When a Li (110) coating on SiO2 (101) (α-cristobalite type) is calculated with r²SCAN+rVV10, the interfacial distance is 1.72 Å. We ran r²SCAN+rVV10 on Ta3S2 (010)/NiSi2 (110) and found that its ideal work of separation (W_sep) is 0.47 J m-2, its shortest film–substrate distance is 2.24 Å and its Φ(Ta3S2) − Φ(NiSi2) is 0.22 eV.